BaAg2SnS4 (011) surface [I222], outermost layer half a layer of Ba, subsurface S by r2SCAN meta-GGA -> tensile surface stress averaged over directions 0.0 N/m
12R-Cs2NaAlF6 (01-12) surface, outermost layer Cs, subsurface F by r2SCAN meta-GGA -> outer atoms move out from slab middle (Cs) -0.25 Å
Li3Pd (111) surface [Fm-3m], outermost layer half a layer of Li, subsurface Li and Pd by r2SCAN meta-GGA -> outer atoms move out from slab middle (Li) -0.29 Å
Sr3(BO3)P [P63/mmc], neutral B vacancy, μ_B at the B-rich limit by r2SCAN meta-GGA -> formation energy 9.83 eV
Ag2InBS4 [I-4], In-site Sn by HSE06 hybrid DFT (remark: further charges may be stable) -> transition level above valence band (+1/-1) 1.54 eV, transition level below conduction band (+1/-1) 0.61 eV
AgZn2AlSe4 [I-42m], Zn on the Ag site by r2SCAN with HSE06 band edges -> transition level above valence band (+1/0) 2.19 eV, transition level below conduction band (+1/0) 0.02 eV
Sr2CuTeO6 [I4/m] by r2SCAN meta-GGA -> calculated band gap 1.16 eV
Ag3F8 (10-1) surface [P21/c], outermost layer half a layer of Ag, subsurface AgF3, from the bulk band edges by r2SCAN meta-GGA -> electron affinity 7.51 eV
Ti8C4O3 (110) surface [C2/m], outermost layer 3 Ti (out of 4 Ti), subsurface C2O2, 4 Ti and C2O and, on the other side, outermost layer Ti (out of 4 Ti), subsurface C2O by r2SCAN meta-GGA -> mean surface energy 2.96 J/m², mean tensile surface stress averaged over directions 0.7 N/m
SrAg2 (001) surface [Imma], outermost layer Sr, subsurface 2 Ag by r2SCAN meta-GGA -> surface energy 0.82 J/m²
CoSi3P3 (001) surface [P21], outermost layer P, subsurface SiP, from the bulk band edges by r2SCAN meta-GGA -> ionization potential 5.77 eV
Si2(CN2)N2 [Aea2], N vacancy, site 8b at 0.03 0.09 0.06 by HSE06 hybrid DFT (remark: further charges may be stable) -> zero phonon line (hole capture at charge 0) 2.95 eV, relaxation energy (hole capture at charge 0) 1.59 eV, mean phonon energy (hole capture at charge 0) 70 meV, lower bound on the Huang Rhys factor (hole capture at charge 0) 22.7, classical barrier to nonradiative capture (hole capture at charge 0) 0.29 eV, emission peak if radiative (hole capture at charge 0) 1.37 eV